DFT results

r2SCAN run on NdTa3O9 in P21/m (remark: has imaginary modes) finished: ion-clamped dielectric constant = 4.86, optical refractive index = 2.20, birefringence Δn = 0.131, reflectance in the transparent region below the gap = 0.141, αel = 22.5 Å³ per formula unit, largest ωLO among the polar modes = 941 cm^-1
r2SCAN run on La2Zr2O7 in Fd-3m finished: total (electronic + ionic) dielectric constant = 30.2 [measured: static permittivity = 25 (ceramic)]
r2SCAN run on Ba2SnO2Se2 in I4/mmm, tetragonal finished: heat capacity per unit mass at constant volume and 298 K = 0.280 J/(g K)
r2SCAN run on Na2AgF4 in P2_1/c, monoclinic finished: rms vibrational amplitude of sodium along a single axis at T = 0 K = 0.066 Å, rms vibrational amplitude of silver along a single axis at T = 0 K = 0.042 Å, rms vibrational amplitude of fluorine along a single axis at T = 0 K = 0.068 Å
r2SCAN+U run on ZnV2O4 in I41/a finished: combined compliance S11 + S12 (0 K) = 4.22 1/TPa, S13 at 0 K = -2.37 1/TPa, S33 at 0 K = 6.52 1/TPa
HSE06 with spin–orbit coupling run on ordered Mg0.5Cd0.5O in Cm, monoclinic, conduction-band electrons finished: Seebeck coefficient S at T = 600 K and doping concentration 1e+18 cm⁻³ = -429 μV/K, Seebeck coefficient S at T = 600 K and doping concentration 1e+19 cm⁻³ = -237 μV/K, Seebeck coefficient S at T = 600 K and doping concentration 1e+20 cm⁻³ = -84 μV/K
r2SCAN run on Na3SnSi3O9F in C2/m, monoclinic finished: heat capacity per unit mass at constant volume and 298 K = 0.680 J/(g K)
r2SCAN run on Cs4KLiGa2F12 in R-3m, at 300 K finished: κph = 0.80 W/mK, lattice thermal conductivity without isotope scattering = 0.80 W/mK, lattice thermal conductivity at a grain size of 100 nm = 0.72 W/mK, phononic thermal diffusivity = 0.39 mm²/s, volumetric heat capacity at constant volume = 2.08 MJ/(m³ K), anharmonic phonon linewidth as a percentage of phonon frequency (weighted by heat capacity) = 6.9
r2SCAN run on NaPO3 in P-1 finished: total (electronic + ionic) dielectric constant = 5.1
r2SCAN+rVV10 run on SrCaZnSbAs in Cmc21, at 600 K finished: median mean free path Λ of thermal energy carriers = 13 nm, median vg of heat-carrying phonons = 2.2 km/s, κ-weighted median phonon relaxation time = 5.1 ps
r2SCAN run on BaSrTi2N4 in P4mm finished: phonon free energy at 50 K = 62 meV per atom, phonon free energy at 100 K = 60 meV per atom, phonon free energy at 200 K = 49 meV per atom, phonon free energy at 298 K = 31 meV per atom, phonon free energy at 600 K = -63 meV per atom, phonon free energy at 1000 K = -243 meV per atom
r2SCAN run on Ta12MoO33 in C2, monoclinic (remark: signs depend on the cell's orientation) finished: ionic Pockels coefficient r32 = -0.13 pm/V, ionic Pockels coefficient r12 = 0.09 pm/V, ionic Pockels coefficient r41 = 0.13 pm/V, ionic Pockels coefficient r22 = -0.15 pm/V, ionic Pockels coefficient r63 = 0.13 pm/V, ionic Pockels coefficient r43 = 0.07 pm/V